Task: estimate the r²SCAN result for a Zn atom (bonded to 5 O; 3.92 Å from the defect) at an O vacancy holding one H (charge +1; as H on metal; the missing O was bonded to 1 Ga and 2 Zn; nearest metals Ga at 1.7 Å, Zn at 2.0 Å, Zn at 2.1 Å, Ga at 3.0 Å and Zn at 3.4 Å) in amorphous Ga-Zn-O with Ga:Zn = 1:2 (remark: not checked against measurements; a learned potential made the glass; without the cell's charged background, about 0.2 eV higher per unit of positive charge; with the core hole its sign may differ).
Answer: initial-state Zn 1s binding-energy shift (relative to its element's mean in the defect-free film) 0.15 eV and initial-state Zn 1s binding-energy shift (relative to the same atom without the defect) 0.10 eV